Ag2SSeSnTe (Cc)
functional: r2SCANh
ΔE_mix vs. Cmc21 Ag2SnSe2Te and Cmc21 Ag2SnS2Te: -0.682 meV per atom